Task: estimate the HSE06 result for Ta3W3Li4 (space group Amm2, no. 38).
Answer: mean atomic volume 16.8 Å3/atom

Task: estimate the PBEsol result for Mg5In (space group P-62m).
Answer: ρλ figure of merit for c-axis transport 9.247 10⁻¹⁶ Ω m²

Task: estimate the HSE06 result for rutile-type iridium oxide ([100]–[001] shear strain: +1.12%).
Answer: calculated bandgap 0.00 eV
Measurements on unstrained IrO2 (rutile, P42/mnm) find a band gap of 0 eV (metallic, no gap).

Task: estimate the PBEsol result for ordered PbZr0.5Ti0.5O3 (space group Cm, no. 8) ((010)-plane biaxial strain: -3%) (remark: without LO-TO splitting).
Answer: highest-frequency Γ mode without LO–TO splitting 793 cm⁻¹

Task: estimate the LDA+U result for ZnAl2SeS3 (space group Cm, no. 8).
Answer: mean atomic volume 20.1 Å3/atom

Q: What does PBEsol give for ordered Sc0.5Ga0.25Al0.25N (space group P4/mmm, no. 123) ((001)-plane biaxial strain: -2.4%)?
A: The energy relative to the unstrained structure is 18.15 meV/atom and the average in-plane normal stress (+ tensile, − compressive) is -12.33 GPa.

Q: What does PET-MAD-S 1.6 (machine-learned potential) give for ordered In0.75Ga0.25P0.75As0.25 (space group Cm, no. 8) ((001)-plane biaxial strain: +2.4%) (remark: without LO-TO splitting)?
A: The highest-frequency Γ mode without LO–TO splitting is 328 cm⁻¹.

Q: What does MEAM (force field) give for Si3C2 (space group Cm, no. 8) ((001)-plane biaxial strain: -1.6%) (remark: doubtful: it relaxed to a cell whose proportions differ from the given one's by over 8%; without LO-TO splitting)?
A: The highest-frequency Γ mode without LO–TO splitting is 1548 cm⁻¹.